Simulation summary

Q: What does r2SCAN+rVV10 give for a surface Si atom (bonded to 3 N, and to Cl of the adsorbate; 0.4 Å below the adsorbate-free surface's top heavy atom) beside intact adsorbed SiCl4 on β-Si3N4 (0001) surface without adsorbates (coverage = 0.67/nm2) (remark: the surface is metastable, as it has a lower form; at best metastable, as a reacted form is lower)?
A: The smallest bond length d(Si–N) is 1.67 Å, the max. Si-N bond distance is 1.72 Å and the distance from surface Si to the bonded Cl atom of the adsorbate is 2.19 Å.